Calculated properties

Within BLYP, Zn₂Cd₂SeTe₃ [Amm2] is found to have a hole mass (harmonic mean over directions) of 0.136 m_e.

C₈O₄S₂ [Pnnm] was studied in r²SCAN+D3(BJ), where its hole mass (harmonic mean over directions) equals 1.394 m_e.